Calculated properties

a-GeSe, reaction Ge-Ge + H2 → Ge-H + H-Ge of one molecule with one Ge-Ge bond, transition state, at a typical 2.72 Å Ge–Ge bond, attacked Ge bonded to 2 Se and 1 Ge, leaving Ge to 2 Se and 2 Ge at 114°, 115° and 127° to the bond | r2SCAN+rVV10 (remark: a learned potential made the glass) | Bader effective charge of the Ge being attacked: 0.74 e | AIM charge on the departing germanium atom: 0.58 e | Bader charge q of the attacking H from the incoming molecule: -0.27 e | Bader charge of the transferred hydrogen: -0.05 e